{"formula": "low-density amorphous InGaZnO4 (4.75 g/cm³)", "case": "O atom (neighbours Zn at 1.94 Å (which has 4 O), In at 2.04 Å (5 O), In at 2.20 Å (3 O); 3.68 Å from the defect) at an O vacancy holding one H (charge -1; as H on metal; the missing O was bonded to 2 In and 1 Ga; nearest metals Ga at 1.7 Å, In at 1.9 Å, Ga at 3.3 Å, Zn at 3.6 Å and In at 3.7 Å)", "xc": "DFT (r2SCAN)", "remark": "such values missed their lab check; a learned potential made the glass; it may ionize in a larger cell; metals trap two of the electrons, and in HSE06 such forms are almost never as stable as charge +1; the sign means little, as η is near 1", "C_Q (e²qQ/h) of ¹⁷O [MHz]": -5.64, "η_Q": 0.99}
{"formula": "(101)-oriented α-cristobalite SiO2 with a single-silanol surface concentration of 4.9 × 10¹⁴ cm⁻²", "case": "C atom (in C2H7O2Si; bonded to 3 H and Si; one of 2 alike) of the adsorbed product of the step O-SiMe2(NMe2)* + H2O2 → O-SiMe2(OOH)* + HNMe2 (earlier: SiMe2(NMe2)2 binds at O-H and loses NMe2 as HNMe2), at a coverage of 0.61/nm²", "xc": "r²SCAN on r²SCAN+rVV10 geometries", "remark": "the product may have lower forms", "C Bader charge (ground state) [e]": -0.78, "Q_Bader of C (final state, incl. core-hole charge) [e]": -1.41, "extra electrons in the adsorbate's Bader volumes with the core hole relative to the ground state (overestimate of charge transfer)": 0.07, "range of initial-state C 1s core-level shifts among like atoms (max − min) [eV]": 0.15}
{"formula": "monoclinic hafnium oxide", "sg": "P21/c, no. 14", "case": "tin in an interstitial position, minimum-energy geometry along the jump path", "xc": "DFT (PBEsol)", "remark": "a rival form or path lies close; not checked against measurements", "minimum eigenvalue of the elastic dipole tensor P(q = +4), electron chemical potential at the VBM (positive for a defect that expands the host) [eV]": 3.3, "elastic dipole tensor, middle principal component, q = +4, E_F at VBM, positive if the defect expands the lattice [eV]": 19.5, "largest elastic dipole eigenvalue at charge +4, Fermi energy at the valence-band maximum (positive if the lattice expands) [eV]": 34.5}